When SrYAgSe2S (Cmcm) is calculated with DFT-r2SCAN, the shear modulus is 28.1 GPa, the Young's modulus is 71.6 GPa, the Poisson ratio is 0.28, the density is 5.33 g/cm³, the hydrostatic bulk modulus is 53.2 GPa and the universal anisotropy index is 0.40.